According to DFT (r2SCAN), an In atom (neighbours O at 2.05, 2.07, 2.17, 2.28, 2.35 and 2.47 Å; nearest metal Zn at 3.18 Å) in In-Zn-O in the amorphous phase (In:Zn at. ratio 1:3) (defect-free, melt-quenched sample 5) (remark: not checked against measurements; a learned potential made the glass) has an In 1s binding energy shift in the initial-state approximation, relative to the In mean in the pristine film of -0.01 eV.